Simulation summary

Task: estimate the r2SCAN result for AgSbO₃ (R-3c, #167).
Answer: B0 179 GPa

Q: What does r²SCAN+rVV10 give for Cs₂NaSbS₄ (C2, #5)?
A: The B0 is 14 GPa.

Q: What does r2SCAN give for TlEr₂In₃O₉ (P6₃cm, #185)?
A: The B0 is 157 GPa.

Task: estimate the r2SCAN result for Ti₂O₃ (Pbcn, #60).
Answer: B0 215 GPa
As measured, Ti2O3 (R-3c) has a bulk modulus of 207.6 GPa (adiabatic).

Task: estimate the r2SCAN result for AcBO3 (P63mc).
Answer: B0 87 GPa

Task: estimate the r2SCAN result for NbNi₄Ga₃ (Im-3m, #229).
Answer: B0 183 GPa

Q: What does r2SCAN give for Li₄ScF₇ (F-43m, #216)?
A: The B0 is 59 GPa.

Task: estimate the r2SCAN result for NaLa(CO₃)₂ (Pmc2₁, #26).
Answer: B0 39 GPa